{"compound": "SrGaSb", "space_group": "Pnma", "method": "PBEsol", "elastic-constant Debye temperature TD [K]": 199.8}